{"compound": "reaction of WF6(g) with 2 (CH3)2NNH2(g) to give W(s), 2 CH3NCH2(g), N2(g) and 6 HF(g)", "method": "rev-vdW-DF2", "remark": "this method missed its lab check, putting depositions too far uphill", "electronic reaction energy [eV]": 3.87, "reaction free energy with each gas at 1 bar (200 °C) [eV]": -0.81, "reaction free energy with each gas at 1 bar (300 °C) [eV]": -1.68, "reaction free energy with each gas at 1 bar (400 °C) [eV]": -2.57}